Simulation summary

When Sc,Nb:HfO2, orthorhombic Pbcn, 3.12% Sc + 3.12% Nb on cation sites (zero stress, one Hf30ScNbO64 special quasirandom structure (SQS)) is calculated with r2SCAN+rVV10 (remark: not checked against measurements), the shortest edge of the pseudocubic cell is 4.894 Å, the middle edge of the pseudocubic cell is 5.199 Å and the longest edge of the pseudocubic cell is 5.711 Å.
We ran PBEsol on Mg-Ta co-doped wurtzite GaN with 4.17% Mg and 2.08% Ta on the cation sites (single-domain, fully relaxed Ga45Mg2TaN48 supercell, one special quasi-random structure) (remark: the same calculation in r2SCAN+rVV10 missed its lab check) and found that its piezoelectric constant d33 is 3.2 pm/V, its piezoelectric constant d31 is -1.6 pm/V, its piezoelectric constant d15 is -3.3 pm/V and its piezoelectric constant d33,f of a clamped film (along c) is 2.31 pm/V.
We ran PBEsol + Boltzmann transport with a constant mean free path on Sc4Rh7Ge6 [Im-3m] (r2SCAN structure) (remark: the same calculation in r2SCAN missed its lab check) and found that its apparent carrier density from the size of the mean Hall coefficient at 295 K is 1.23 ×10²² cm⁻³ and its Hall mobility at 295 K per nm of mean free path is 2.53 cm²/(V s).
We ran PBEsol + Boltzmann transport with a constant relaxation time on L21 SnPt2Sc (r²SCAN geometry) (remark: the same calculation in r2SCAN missed its lab check on Hall coefficients for a constant mean free path; the lattice has imaginary phonons at 295 K in one or more functionals) and found that its ordinary weak-field Hall coefficient at 295 K (negative if electron-like) is 0.982 ×10⁻¹⁰ m³/C.
When SiF3CH3/δ-Ni2Si(100) (Ni-terminated, axes b < a < c) is calculated with detailed balance with unit sticking on r2SCAN+rVV10//rev-vdW-DF2 (remark: the same calculation in rev-vdW-DF2 missed its lab check on binding energies), the log10 of the desorption rate constant in s⁻¹ (200 °C) is 9.8, the log10 of the desorption rate constant in s⁻¹ (300 °C) is 10.8 and the log10 of the desorption rate constant in s⁻¹ (400 °C) is 11.4.
We ran ωB97M-V//PBE0-D3(BJ) on the gas-phase reaction AlCl2(NiPr2) → AlHCl2 + iPrN=CMe2 (remark: not checked against measurements; the saddle lies below the separated products) and found that its activation enthalpy at 298 K (one step) is 123.8 kJ/mol, its Gibbs energy of activation at 298 K and 1 bar (one step) is 126 kJ/mol, its Gibbs energy of activation at 500 K and 1 bar (one step) is 126 kJ/mol and its Gibbs energy of activation at 700 K and 1 bar (one step) is 126 kJ/mol.
We ran PBEsol on the band of the Si-H stretch of SiH bonded to C and two Si (one mode per cell) at the reacting site after the step Si2H6(g) → Si2H5* + H* (at the two atoms of one dimer (bare Si and bare C)) on clean Si(001)-(2×1) surface (slab model with a cell area of 2.4 nm²) (remark: not checked against measurements; the product may have lower forms; rough, from few k-points) and found that its infrared intensity (per cell, summed over both in-plane directions) is 4.7 km/mol.
We ran HSE06 on substitutional Be on the Si site in α-Si3N4 (Wyckoff position 6c, coordinated by 4 N at an average distance of 1.73 Å) and found that its emission width at 300 K (electron capture at charge -1) is 0.69 eV.
When CH2CN adsorbed on Si-terminated NiSi2(111) is calculated with optB88-vdW//rev-vdW-DF2 (remark: the same calculation in rev-vdW-DF2 missed its lab check), the formation energy (against CH4(g), NH3(g) and H2(g)) is 2.85 eV.
When an In atom (bonded to 6 O; 2.86 Å from the defect) at interstitial H (charge +1; as a hydroxyl; nearest metals Zn at 2.6 Å, Zn at 2.6 Å, In at 2.8 Å, In at 2.9 Å and Ga at 3.2 Å) in a-InGaZnO4 at a low density of 5.24 g/cm³ is calculated with r2SCAN (remark: such values missed their lab check, which had only other elements; a learned potential made the glass), the quadrupole coupling C_Q of ¹¹⁵In is 265 MHz and the field-gradient asymmetry η is 0.46.
When the reaction Mo(cyclo[C(CHCH3)CHCHCHCHCH])(PhEt)* → Mo(PhEt)* + cyclo[C(CHCH3)CHCHCHCHCH]* on Mo(111) (PhEt: ethylbenzene) is calculated with harmonic transition-state theory on optB88-vdW//rev-vdW-DF2 (remark: the same calculation in rev-vdW-DF2 missed its lab check on barriers; the barrier may be too low, as DFT didn't follow the whole path), the log10 of the forward rate constant in s⁻¹ (200 °C) is 8.2, the log10 of the forward rate constant in s⁻¹ (300 °C) is 9.0, the log10 of the forward rate constant in s⁻¹ (400 °C) is 9.5 and the log10 of the backward rate constant in s⁻¹ (300 °C, per site at unit coverages) is 6.1.
When substitutional Mn on the Al site in corundum (Al2O3) (isotropic average, defect density 1e20 cm-3, +1 charge state, 3 unpaired spins, electron-phonon scattering not included) is calculated with HSE06 (partly with r2SCAN force constants) + T-matrix and Boltzmann transport (remark: the same calculation in r2SCAN missed its lab check on dopants that give free carriers; the defect's scattering is probably a little low; leaves out scattering by the defect's spin or reorientation), the lattice thermal conductivity at 300 K (with only the defect's force-constant change) is 35.9 W/(m K).
When a free-standing (-101) film of 8 cation layers cut from monoclinic (P21/c) HfO2 (with 3 × (O added as a peroxide) on each face per 35 Å² cell) is calculated with r2SCAN+rVV10 (remark: not checked against measurements), the surface energy (mean of both faces, relative to the crystal and free O2 at 0 K) is 2.41 J/m², the energy relative to the bulk monoclinic (P21/c) phase and free O2 at 0 K is 652.3 meV per cation, the energy change from the bare film (per O added as a peroxide, taking up O2, negative if favorable) is 0.404 eV, the magnitude of the difference between its faces' vacuum levels is 0.00 eV and the change in ionisation energy from the bare film (from the bulk band edge, mean of both faces) is 1.41 eV.
When the reaction Ru(chd)(CO)3 → Ru(chd)(CO)2* + CO (Ru(chd)(CO)3 = tricarbonyl(1,3-cyclohexadiene)ruthenium) on methyl-terminated amorphous SiO2 with residual OH (2.8 Si-CH3 and 1.4 OH per nm²), a model of SiOCH (1.45 nm² slab cell, gas phase at 10 Pa) is calculated with transition-state theory on optB88-vdW//r2SCAN+rVV10 (remark: r2SCAN+rVV10 missed its lab check on sticking probabilities; one patch of a glass that a learned potential made; the slab may have a lower form; with estimated vibrations), the log10 of the net rate per site in s⁻¹, ignoring competing reactions (150 °C) is -10.1, the log10 of the net rate per site in s⁻¹, ignoring competing reactions (250 °C) is -8.5, the log10 of the net rate per site in s⁻¹, ignoring competing reactions (350 °C) is -7.3 and the log10 of the net rate per site in s⁻¹, ignoring competing reactions (450 °C) is -6.5.
We ran a collision-limit estimate on ωB97M(2)//PBE0-D3(BJ) on the gas-phase reaction La(SH)3 → La(SH)2 + SH (remark: not checked against measurements) and found that its log10 of an upper bound on the high-pressure rate constant in s⁻¹ (200 °C) is -24.9, its log10 of an upper bound on the high-pressure rate constant in s⁻¹ (300 °C) is -17.4 and its log10 of an upper bound on the high-pressure rate constant in s⁻¹ (400 °C) is -12.1.
We ran PBE0-D3(BJ)//ωB97X-D3(BJ) on the gas-phase dissociative electron attachment e⁻ + SnMe(vinyl) → SnMe⁻ + C2H3 (remark: not checked against measurements) and found that its thermochemical threshold energy at 0 K is 1.77 eV.
We ran r2SCAN on glide on (111) with slip vector 1/2[1-10] in cubic AlAs [F-43m] (on the shuffle plane, slip plane stretched equibiaxially by 2%) and found that its slip vector length is 4.096 Å.
We ran r2SCAN+rVV10 on the reaction Si-O + CH3OH → Si-OCH3 + H-O of one molecule with one Si-O bond in organosilicate glass (SiCOH) with two methyl groups to three Si (modelled as Si27C18O45H54) (at one 1.63 Å bond picked for a low transition state and for a low product, with the attacked Si bonded to 4 O, and the leaving O to 2 Si at an angle of 126° to the bond) (remark: this method missed its lab check on reaction energies; the glass is a bond-switching model) and found that its reaction energy (from the free gas and the empty glass, negative if favourable) is -0.57 eV.
When the surface reaction SiBrN(CH3)2_ads → N(CH3)2_ads + SiBr_ads on tetragonal MoSi2(112), Si termination is calculated with harmonic transition-state theory on r2SCAN+rVV10//rev-vdW-DF2 (remark: the same calculation in rev-vdW-DF2 missed its lab check on barriers), the log10 of the forward rate constant in s⁻¹ (200 °C) is 11.9, the log10 of the forward rate constant in s⁻¹ (300 °C) is 12.1 and the log10 of the forward rate constant in s⁻¹ (400 °C) is 12.2.
When Zn-Hf co-doped wurtzite GaN with 16.7% Zn and 16.7% Hf on the cation sites (fully relaxed, one Ga32Zn8Hf8N48 SQS, uniform switching through the layered hexagonal (P6_3/mmc) structure) is calculated with LDA (remark: not checked against measurements), the switching barrier is 274.8 meV per formula unit, the energy of the reversed state relative to the start, with the dopants left in place is -4.3 meV per formula unit and the spontaneous polarization (half the charge switched along c) is 125.6 μC/cm².
When the molybdenum–antimony neutral-atom pair in isolation (lowest electronic state identified) is calculated with scalar-relativistic r2SCAN, the highest occupied orbital energy (2.4 Å apart) is -5.29 eV.
We ran HSE06 on an O vacancy with added 2 F near the interface of orthorhombic Hf0.5Zr0.5O2(100) on amorphous SiO2 (0.3 Å into the orthorhombic Hf0.5Zr0.5O2 from interface 1) (remark: one site in one model; the defect moves or rebonds away from this site; not checked against measurements) and found that its binding energy (positive if bound) relative to 2 separate atoms of interstitial F 5.9 Å into the amorphous SiO2 (Fermi level at the VBM of orthorhombic Hf0.5Zr0.5O2) is 0.36 eV.
We ran r2SCAN+rVV10 on Zn-Si co-doped wurtzite Al0.67Sc0.33N with 4.17% Zn and 4.17% Si on the cation sites (zero stress, one Al28Sc16Si2Zn2N48 special quasirandom structure (SQS)) and found that its effective coordination number of Zn is 3.9, its mean bond length of Zn is 2.030 Å, its effective coordination number of N is 3.7 and its mean bond length of N is 1.939 Å.
We ran r2SCAN-D4//ωB97X-D3(BJ) on gaseous IrCl3 (name: iridium trichloride) and found that its electronic energy of the singlet relative to the triplet is 0.33 eV.